{"compound": "Fe4SeTe3", "space_group": "P4mm", "system": "uniaxial strain ε = -1.5% along [100]", "method": "LDA", "theoretical VBM–CBM gap [eV]": 0.0}
{"compound": "PbAl2HfO6", "space_group": "P4/mmm", "method": "HSE06@PBE", "theoretical VBM–CBM gap [eV]": 3.5}
{"compound": "rock-salt PbSe", "space_group": "Fm-3m", "method": "HSE06", "theoretical VBM–CBM gap [eV]": 0.7, "experimental value": "band gap 0.26 eV (halite, 298 K)"}
{"compound": "Mn3Zn", "space_group": "I4/mmm", "method": "r2SCAN", "theoretical VBM–CBM gap [eV]": 0.0}